DFT results

According to SOGGA, ZnCdN12 (space group P1, no. 1) (remark: doubtful: the cell and its end members may not have kept one structure) has a ZnN6–CdN6 mixing energy (C2 endmembers as reference) of 2.306 meV/atom.